Simulation summary

We ran r2SCAN+rVV10 on K$_2$CeScTe$_4$ (P2/m) and found that its effective mass of electrons along the crystallographic b axis is 0.56 m_e, its m$_n$* at 6° to the bc-plane normal is 0.86 m_e and its electron m* at 6° relative to the c axis is 1.4 m_e.

We ran r2SCAN on Eu(BH$_4$)$_2$ (europium(II) borohydride) (Pbcn) and found that its electron effective mass along c is 0.63 m_e, its effective mass of electrons along the crystallographic b axis is 1.1 m_e and its m$_e$*[100] is 2.2 m_e.

We ran r2SCAN+rVV10 on C$_{16}$H$_{20}$ClNO$_2$ (P$\bar{1}$) and found that its m$_e$*[100] is 3.1 m_e and its electron m* at 12° relative to the c axis is 14 m_e.

When Mg$_3$ZnO$_4$ (P4/mmm) is calculated with r2SCAN, the m$_e$* in the ab plane is 0.34 m_e and the electron effective mass along c is 0.38 m_e.

We ran r2SCAN on Ca$_4$N$_2$Te (Cmcm) and found that its m$_e$*[100] is 0.53 m_e, its effective mass of electrons along the crystallographic b axis is 0.61 m_e and its electron effective mass along c is 0.95 m_e.

When Na$_2$V$_3$SeS$_6$ (Amm2) is calculated with r2SCAN, the m$_e$*[100] is 0.26 m_e, the effective mass of electrons along the crystallographic b axis is 2.0 m_e and the electron effective mass along c is 2.5 m_e.

We ran r2SCAN+U on KBaUO$_4$ (I4mm) and found that its m$_e$* in the ab plane is 2.0 m_e and its electron effective mass along c is 41 m_e.

We ran r2SCAN+U on CaVF4 (C2/c) and found that its electron m* at 4° relative to the c axis is 0.67 m_e, its effective mass of electrons along the crystallographic b axis is 0.69 m_e and its m$_n$* at 4° to the bc-plane normal is 0.78 m_e.

We ran r2SCAN+rVV10 on K$_3$Al$_2$Sb$_3$ (Cmcm) and found that its electron effective mass along c is 0.33 m_e, its m$_e$*[100] is 0.53 m_e and its effective mass of electrons along the crystallographic b axis is 2.7 m_e.

When K$_2$H$_2$P$_2$O$_6$·H$_2$O (P2$_1$/c) is calculated with r2SCAN, the electron m* at 7° relative to the c axis is 0.80 m_e, the effective mass of electrons along the crystallographic b axis is 0.90 m_e and the m$_n$* at 7° to the bc-plane normal is 1.6 m_e.

We ran r2SCAN+U+rVV10 on Cr$_3$SeI$_4$Cl$_3$ (P3m1) and found that its m$_e$* in the ab plane is 0.99 m_e and its electron effective mass along c is 3.9 m_e.

When ZnIn$_2$SnO$_6$ (R3) is calculated with r2SCAN, the m$_e$* in the ab plane is 0.21 m_e and the electron effective mass along c is 0.21 m_e.

When Ag$_2$RuO$_2$F$_4$ (C2/m) is calculated with r2SCAN+rVV10, the electron effective mass m$_e$* at 24° from the (001) normal is 2.5 m_e, the effective mass of electrons along the crystallographic b axis is 4.9 m_e and the electron effective mass at 3° from [10$\bar{1}$] is 7.6 m_e.

When CsSnICl2 (P21/m) is calculated with r2SCAN+rVV10, the m$_e$*[100] is 0.13 m_e and the effective mass of electrons along the crystallographic b axis is 3.2 m_e.

We ran r2SCAN+rVV10 on UZr2Se6 (P-31m) and found that its m$_e$* in the ab plane is 2.7 m_e and its electron effective mass along c is 28 m_e.

We ran r2SCAN+U on SrFeTeO$_6$ (C2) and found that its m$_n$* at 15° to the bc-plane normal is 1.4 m_e, its effective mass of electrons along the crystallographic b axis is 3.3 m_e and its electron m* at 15° relative to the c axis is 5.3 m_e.

We ran r2SCAN+U+rVV10 on CsMnCl$_3$ (cesium manganese chloride) (R$\bar{3}$m) and found that its m$_e$* in the ab plane is 6.2 m_e.

When tetragonal YBiCu2O2Se2 (P4mm, #99) is calculated with r2SCAN, the m$_e$* in the ab plane is 0.18 m_e and the electron effective mass along c is 0.55 m_e.

We ran r2SCAN+rVV10 on RbPrS$_2$ (R$\bar{3}$m) and found that its m$_e$* in the ab plane is 0.51 m_e and its electron effective mass along c is 0.71 m_e.

When CaTaAsO6 (P-31c) is calculated with r2SCAN, the m$_e$* in the ab plane is 0.66 m_e and the electron effective mass along c is 3.4 m_e.

When Li$_3$CuNp$_2$Se$_6$ (C2/m) is calculated with r2SCAN, the effective mass m$_n$* for electrons 5° away from the a axis is 13 m_e, the effective mass of electrons along the crystallographic b axis is 14 m_e and the electron effective mass m$_e$* at 5° from the (001) normal is 37 m_e.

We ran r2SCAN on Li$_2$SrSe$_2$ (P$\bar{3}$m1) and found that its m$_e$* in the ab plane is 0.44 m_e and its electron effective mass along c is 4.0 m_e.

When C$_8$H$_7$CuO$_2$S (Pc) is calculated with r2SCAN+rVV10, the electron effective mass m$_e$* at 3° from the (001) normal is 0.54 m_e and the effective mass m$_n$* for electrons 3° away from the a axis is 1.4 m_e.

We ran r2SCAN on Ru$_2$O$_5$ (C2/m) and found that its effective mass of electrons along the crystallographic b axis is 0.99 m_e, its electron m* at 2° relative to the c axis is 2.8 m_e and its m$_n$* at 2° to the bc-plane normal is 11 m_e.

We ran r2SCAN+rVV10 on C12H8CoN4O2 (P21/c) and found that its electron effective mass at 2° from [101] is 2.6 m_e, its effective mass of electrons along the crystallographic b axis is 3.5 m_e and its effective mass m$_n$* for electrons 22° away from the a axis is 8.6 m_e.

We ran r2SCAN+U+rVV10 on VF$_3$·2H$_2$O (P2$_1$/c) and found that its conduction-band effective mass along the [101] axis is 13 m_e.

When Sr$_2$(O$_2$)Br$_3$ (C2/m) is calculated with r2SCAN+rVV10, the effective mass of electrons along the crystallographic b axis is 13 m_e and the electron effective mass along c is 44 m_e.

When C$_{12}$H$_{12}$B$_2$N$_4$ (P2$_1$/c) is calculated with r2SCAN+rVV10, the m$_n$* at 14° to the bc-plane normal is 2.6 m_e, the electron m* at 14° relative to the c axis is 9.4 m_e and the effective mass of electrons along the crystallographic b axis is 27 m_e.

When monoclinic Rb2ThBr4Cl2 (C2/m) is calculated with r2SCAN+rVV10, the effective mass of electrons along the crystallographic b axis is 35 m_e.

We ran r2SCAN+rVV10 on FrBiCl$_{14}$ (P1) and found that its effective electron mass along a direction 3° from [010] is 24 m_e.

We ran r2SCAN+U on KGdCoO$_3$ (Cmcm) and found that its electron effective mass along c is 0.59 m_e and its m$_e$*[100] is 0.83 m_e.

When KPdScCl6 (P312) is calculated with r2SCAN+rVV10, the m$_e$* in the ab plane is 8.1 m_e.